Computed values

Compound & Space group & Case & Theory & Minimum principal value of the onsite force-constant tensor Φii of the nickel atom [eV/Å²] & Ni self-force constant in the principal direction of intermediate stiffness [eV/Å²] & Largest eigenvalue of the on-site force-constant matrix of Ni [eV/Å²] \\
\hline
wurtzite zinc oxide & P63mc & Ni_i defect, charge state +2, 2 unpaired electrons & r²SCAN & 10.2 & 14.0 & 14.0 \\